DFT results

crystal; symmetry; case; theory; remark; E_surf [J m-2]; expt.
Sn2GeSeTe2; P3m1, #156; (11-20) surface, slab thickness = 6.4 Å; DFT-r2SCAN; -; 0.3; -
Al2CoRu; P4/mmm, #123; (110) surface, slab thickness = 10.3 Å; MACE-MPA-0 (machine-learned potential); -; 2.1; -
Al2NiNb; I-4m2, #119; (100) surface, slab thickness = 3.8 Å; DFT-PBEsol; doubtful: it includes the strain energy of another functional's geometry; 1.9; -
AlMg; R-3m, #166; (11-20) surface, slab thickness = 9.2 Å; PET-OMat-S (machine-learned potential); -; 0.7; -
Sr2TiSnO6; I4/m; (100) surface, 11.2 Å film; MACE-MPA-0 (machine-learned potential); -; 1.0; -
AgMg; R-3m, #166; (10-10) surface, slab thickness = 4.3 Å; DFT (LDA); -; 1.0; -
CrSi; P213; (001) surface, 9.1 Å film; PET-OMat-S (machine-learned potential); -; 2.2; -
WMoN2; P-6m2, #187; (11-20) surface, slab thickness = 7.1 Å; PET-MAD-S 1.6 (machine-learned potential); -; 2.1; -
ZnMgO2; Cmmm, #65; (010) surface, slab thickness = 7.7 Å; rigid-ion Morse (force field); -; 2.9; -
VTa2C3; Immm, #71; (010) surface, slab thickness = 4.4 Å; SevenNet-0 (machine-learned potential); -; 1.2; -
In2NP; P3m1, #156; (11-20) surface, slab thickness = 7.8 Å; WC; -; 0.5; -
CaSrSi; Pnma, #62; (001) surface, slab thickness = 9.1 Å; DFT-PBE; -; 0.6; -
zinc-blende GaN; F-43m; (110) surface, 9.6 Å film; Stillinger-Weber (force field); -; 2.4; -
molybdenum monocarbide; F-43m, #216; (110) surface, slab thickness = 6.6 Å; DFT-PBEsol; -; 1.9; -
AlGaCo2; P4/mmm, #123; (110) surface, slab thickness = 8.0 Å; DFT-PBEsol; -; 2.1; -
AlBN2; P3m1; (11-20) surface, 7.1 Å film; PET-OMAD-S+D3(BJ) (machine-learned potential); -; 1.5; -
GaBNSb; R3m; (11-20) surface, 5.2 Å film; DFT-PBEsol; -; 0.6; -
GaAlAs2; Cm, #8; (010) surface, slab thickness = 9.9 Å; PW91; doubtful: it includes the strain energy of another functional's geometry; 0.6; -
GaBSb2; R3m, #160; (11-20) surface, slab thickness = 8.1 Å; DFT-PBE; -; 0.4; -
In2AlSb3; P3m1; (11-20) surface, 9.1 Å film; PET-OMAD-S (machine-learned potential); -; 0.5; -
CoNiSi4; R-3m; (11-20) surface, 7.5 Å film; DFT-PBE; doubtful: it includes the strain energy of another functional's geometry; 1.4; -
GaInSb2; P3m1, #156; (11-20) surface, slab thickness = 8.9 Å; PW91; doubtful: it includes the strain energy of another functional's geometry; 0.3; -
omega-titanium; -; (11-20) surface, slab thickness = 9.1 Å; DFT (LDA); doubtful: it includes the strain energy of another functional's geometry; 2.3; Ti (P63/mmc): mean surface energy 1.7 J/m²
TiGeSi; C2/c, #15; (001) surface, slab thickness = 6.5 Å; DFT-PBEsol; doubtful: it includes the strain energy of another functional's geometry; 2.0; -